Simulation summary

1. Sr2Au3Sn5 [Cmc21]: r²SCAN+rVV10 formation energy from the elements -0.49 eV atom⁻¹
2. LaMgRu [Cmce]: r2SCAN meta-GGA formation energy from the elements -0.24 eV atom⁻¹
3. SrZr7Ta8C16 [P-1]: r2SCAN meta-GGA formation energy from the elements -0.75 eV atom⁻¹
4. C6H5N3 [Pna2_1]: r2SCAN meta-GGA formation energy from the elements 0.01 eV atom⁻¹
5. H-lanthanum orthoborate: HSE06 hybrid DFT formation energy from the elements -3.21 eV atom⁻¹
6. ZrSn15O32 [Fmmm]: r²SCANh formation energy from the elements -1.98 eV atom⁻¹
7. ZrTi3As4 [P3m1]: r2SCAN meta-GGA formation energy from the elements -1.12 eV atom⁻¹
8. Ti3SnO8 [P2/m]: HSE06 hybrid DFT formation energy from the elements -2.79 eV atom⁻¹
9. monoclinic Rb2KYF6: r2SCAN meta-GGA formation energy from the elements -3.58 eV atom⁻¹
10. Y5Si2As2 [Cmce]: r2SCAN meta-GGA formation energy from the elements -1.22 eV atom⁻¹
11. Ti3SnN [Pm-3m]: r2SCAN meta-GGA formation energy from the elements -0.98 eV atom⁻¹
12. Sr3HfSn12O16 [P1]: r2SCAN meta-GGA formation energy from the elements -1.75 eV atom⁻¹
13. CsSc3Te4 [P6_3/mmc]: r2SCAN meta-GGA formation energy from the elements -1.37 eV atom⁻¹
14. Zr3SnC [Pnma], spin polarisation off: r²SCAN+rVV10 formation energy from the elements -0.70 eV atom⁻¹
15. Mg5GaSn [P4/mmm]: r2SCAN meta-GGA formation energy from the elements -0.14 eV atom⁻¹
16. Ca24Hf3RuO32 [Pm-3m]: r2SCAN meta-GGA formation energy from the elements -3.22 eV atom⁻¹
17. TaMo2Be2 [P4/mbm]: r2SCAN meta-GGA formation energy from the elements -0.27 eV atom⁻¹
18. Ba24VSi7O40 [I-4m2]: r²SCAN0 formation energy from the elements -3.17 eV atom⁻¹
19. NdPtSn [Pnma]: r2SCAN meta-GGA formation energy from the elements -1.14 eV atom⁻¹
20. SrGaAsO [P6_3mc]: r2SCAN meta-GGA formation energy from the elements -1.80 eV atom⁻¹
21. Rb2CeO3 [C2/m]: r2SCAN meta-GGA formation energy from the elements -2.56 eV atom⁻¹
22. BaSnGeO5 [C2/c]: r2SCAN meta-GGA formation energy from the elements -2.25 eV atom⁻¹
23. W2Al [I4/mmm]: r2SCAN meta-GGA formation energy from the elements 0.01 eV atom⁻¹
24. Sc2NiGe [P21/m]: r2SCAN meta-GGA formation energy from the elements -0.74 eV atom⁻¹